tetragonal KNa2BN2 (I4/mmm, tetragonal), temperature: 300 K / r2SCAN / cubic-to-harmonic force ratio in percent at classical thermal displacements 20 / percentage of the inverse lifetime of heat-carrying phonons due to four-phonon collisions 33 / percentage of κ_lat carried by phonon coherences 9
FeTh2Se5 (C2/c), at 300 K / r2SCAN / cubic-to-harmonic force ratio in percent at classical thermal displacements 17 / percentage of the inverse lifetime of heat-carrying phonons due to four-phonon collisions 6 / percentage of κ_lat carried by phonon coherences 16